First-principles data

| Compound | Space group | Case | Method | Remark | Result |
|---|---|---|---|---|---|
| amorphous In-Ga-O with In:Ga = 1:2 | - | O atom (bonded to 1 In and 2 Ga; to 1 In and 3 Ga without the defect; 2.79 Å from the defect) at an O vacancy (charge 0; the missing O was bonded to 2 In and 2 Ga; nearest metals Ga at 1.8 Å, In at 1.8 Å, Ga at 2.2 Å, In at 2.8 Å and Ga at 3.5 Å) | r2SCAN meta-GGA | not checked against measurements; a learned potential made the glass; includes a lasting rearrangement of the glass; with the core hole its sign may differ | initial-state O 1s core-level binding energy shift relative to the O average in the defect-free film 0.55 eV; initial-state O 1s core-level binding energy shift relative to the same atom in the defect-free structure 0.37 eV |
| CH3C(O)CHCCH adsorbed on Sc/Si-terminated ScSi(010) (axes c < a < b) | - | - | rev-vdW-DF2 | the program warned about an electronic state | Bader charge on the adsorbate (net) -2.23 e; ΔΦ upon adsorption (1 adsorbate per 1.16 nm²) 0.27 eV; harmonic ν_max of the adsorbate 3032 cm^-1 |
| bare CoSi2(111), ending in a Si-Co-Si trilayer | - | C atom (bonded to H and 2 C; one of 5 alike) of intact adsorbed MgCp2, coverage 0.91 per nm² | RPBE ΔSCF on r²SCAN+rVV10 geometries | not checked against measurements; partly dissociated, with a bond stretched by over 18% | core-level C 1s binding-energy shift (relative to C bonded to H, 2 C and Mg in gaseous MgCp2, after adding the adsorbate-free surface's work function) -0.76 eV |
| gas-phase electron-impact dissociative ionization e + SbF3 → SbF2⁺ + F + 2e | - | - | ωB97M-V//ωB97X-D3(BJ) | not checked against measurements | thermodynamic threshold (T = 0 K) 13.59 eV |
| diamond cubic Si | Fd-3m | Ga on Si's site next to Zn on Si's site, charge 0, spin 1/2, about Cs symmetry, nucleus: Si with 4 Si at 2.36 to 2.37 Å, 3.82 Å from the atom with the most spin, mean of 2 alike | DD-PBE0 on HSE06 geometries | probably depends on the cell's size; the isotropic part lacks core polarization | ²⁹Si a_iso -4.42 MHz; ²⁹Si anisotropic hyperfine parameter b (with A∥ = a + 2b) -2.62 MHz |
| threefold-coordinated Ge atom with one dangling bond and three Ge neighbours, near the interface between GeO2 and Ge(001) | - | 1.5 Å into the Ge from interface 2, total charge 0, reaction: Ge• + HF → Ge-F + H | HISS + transition-state theory with a kT/h prefactor | one path at one site in one model; the released atom ends up bonded, not free; more than one step, with one saddle converged; the reactants have a lower arrangement; not checked against measurements | base-10 logarithm of the zero-point-corrected forward rate in s⁻¹ at 125 °C -1.0; base-10 logarithm of the zero-point-corrected forward rate in s⁻¹ at 400 °C 4.9 |
| 2H-WSe2 | - | nitrogen–oxygen defect pair (N_Se–O_Se), 2H polytype, at the measured lattice, charge -1, atom: N with 3 W at 2.02 Å and 1 O at 2.40 Å, part of the defect | r2SCAN meta-GGA | - | ground-state q_Bader(N) -1.22 e |
| Re-doped 2H-MoSe2 (P63/mmc) with 3.12% of Mo sites substituted (5.0×10²⁰ cm⁻³) | - | bulk layered material, ordered neutral dopants, lattice constants fixed at pristine r2SCAN+rVV10 values, SOC neglected | r²SCAN on r²SCAN+rVV10 geometries | not checked against measurements; the mass is rough, as the band is strongly mixed | doped-to-undoped band velocity ratio at the Fermi surface, corrected for supercell band folding 0.95 |
| hydroxylated (-111) face of monoclinic-phase ZrO2 bearing 4.5 bridging OH groups per square nanometer | - | surface O atom (bonded to H and Zr, and to Cl of the adsorbate; 0.8 Å above the adsorbate-free surface's top heavy atom) beside reacted ClF3 (split into ClF (on O) and 2 × F (on Zr)), surface concentration Γ = 0.75 nm⁻² | r²SCAN on r²SCAN+rVV10 geometries | other products may be lower; less sure, as electrons probably drifted into a level that the hole pulls down | Bader charge of O with the core hole (hole charge included) -0.69 e |
| a single Cu adatom on Mo(110) with Sb in a quarter of its top layer | - | - | transition-state theory on PBEsol with r²SCAN+rVV10's prefactor | not checked against measurements; the added element's arrangement is assumed; the prefactor is assumed, and may be tenfold off | rate per path of the adatom exchange mechanism with a surface-layer atom at 25 °C 1.9 s⁻¹; rate per path of the adatom exchange mechanism with a surface-layer atom at 100 °C 550 s⁻¹; rate per path of the adatom exchange mechanism with a surface-layer atom at 250 °C 340000 s⁻¹; rate per path of the adatom exchange mechanism with a surface-layer atom at 400 °C 1.2e+07 s⁻¹ |
| bare InN(11-20) | - | reaction Sc (adatom) + In (top layer) → Sc (top layer) + In (adatom) (incorporation of an adatom), 1.40 nm² surface cell | HSE06-D3(BJ)//r²SCAN+rVV10 | not checked against measurements | energy change on incorporation (negative if favorable) -3.63 eV |
| amorphous HfO2 with 6.7 OH per nm² | - | reaction O-H* + ZrCp(NMe2)3 → O-Zr(C5H5)(NMe2)2* + HNMe2 (ZrCp(NMe2)3 = (cyclopentadienyl)tris(dimethylamido)zirconium), 1.19 nm² cell, gas at 10 Pa | transition-state theory on HSE06-D3(BJ)//r²SCAN+rVV10 | r2SCAN+rVV10 missed its lab check on sticking probabilities; an upper limit; includes a rearrangement of the surface; no saddle was found; one patch of a glass that a learned potential made | lg(r_net / s⁻¹) per site, competing pathways excluded, T = 150 °C 4.2; lg(r_net / s⁻¹) per site, competing pathways excluded, T = 250 °C 4.1; lg(r_net / s⁻¹) per site, competing pathways excluded, T = 350 °C 4.1; lg(r_net / s⁻¹) per site, competing pathways excluded, T = 450 °C 4.0 |
| gas-phase dissociative electron attachment e⁻ + Si(OMe)2(OiPr) → Si(OMe)(OiPr) + OCH3⁻ | - | - | PBE0-D3(BJ)//ωB97X-D3(BJ) | not checked against measurements | thermodynamic threshold (T = 0 K) 1.39 eV |
| amorphous phase of In-Ga-Zn-O with 1:3:2 cation stoichiometry | - | Zn atom (bonded to 4 O; 3.99 Å from the defect) at an O vacancy holding one H (charge -1; as H on metal; the missing O was bonded to 3 Ga and 1 Zn; nearest metals Ga at 2.0 Å, Ga at 2.2 Å, Ga at 2.4 Å, Zn at 2.4 Å and Ga at 3.0 Å) | HSE06 on r²SCAN geometries | such values missed their lab check; a learned potential made the glass; it may ionize in a larger cell; metals trap two of the electrons, and in HSE06 such forms are almost never as stable as charge +1; includes a lasting rearrangement of the glass | ⁶⁷Zn NMR quadrupolar coupling parameter C_Q 24.1 MHz |
| SiC | P63mc | double Shockley stacking fault (6,2) on (0001), 4H polytype, Zhdanov numbers counted towards the Si face, under 3% tensile strain along the plane's normal, counting the work against that constant stress, repeated every 52 Å | HSE06 on r²SCAN geometries | not checked against measurements | calculated BGN 0.569 eV; valence band edge shift with respect to the perfect crystal 0.025 eV; CBM shift relative to the perfect crystal -0.545 eV; calculated band gap of the unfaulted crystal 2.943 eV |
| wurtzite-type ZnO | - | (0001)-oriented film, -1% biaxial strain | r²SCAN+rVV10 | not checked against measurements | kt^2 6.7 % |